bilayer of α-In2Se3-type Ga2Te3 (fourfold side up) on α-In2Se3-type Ga2Te3 (fourfold side down) in AbBcA CaBbC stacking, stacking notation starts at the bottom, capitals mark anions by LDA (remark: not checked against measurements; rough, as the gap is nearly or fully closed; a layer's own planes slip at some shifts, so it may keep its form only by symmetry; a layer's own planes begin to slip between the stable stackings) → total energy minus that of the AbBcA BcAaB stacking 28.17 meV per unit cell